{"compound": "Cd1 Ge1 Te4 Tl2", "space_group": "I4̄2m", "method": "HSE06 hybrid DFT", "formation energy [eV atom⁻¹]": -0.3}
{"compound": "Al3 La2 Sn1", "space_group": "Pmm2", "method": "r²SCAN, from the optical spectrum", "free-carrier plasma frequency ω_p [eV]": 3.35}